Calculated properties

crystal & symmetry & functional & result \\
\hline
Au$_{3}$InBi$_{2}$ & No. 63 & r²SCAN+rVV10 & stiffness coefficient c$_{11}$ 99.5 GPa; stiffness coefficient c$_{12}$ 84.8 GPa; stiffness coefficient c$_{13}$ 66.6 GPa; stiffness coefficient c$_{22}$ 106 GPa; stiffness coefficient c$_{23}$ 69.3 GPa; stiffness coefficient c$_{33}$ 158 GPa \\
UNi$_2$Tl$_2$S$_4$ & C2/m, no. 12 & r2SCAN & local magnetic moment on Ni 0.79 μB; local magnetic moment on U -1.80 μB \\
Ba$_{2}$Ga$_{5}$Sn$_{3}$ & No. 115 & r2SCAN & tin 5s occupation number per atom 1.4; Sn 5s-band center vs. E$_{F}$ (occupied states) -7.79 eV; tin 5p occupation number per atom 2.8; Sn 5p-band center vs. E$_{F}$ (occupied states) -3.54 eV \\
Ho$_{6}$WO$_{12}$ & No. 148 & r2SCAN & stiffness coefficient c$_{15}$ 7.7 GPa \\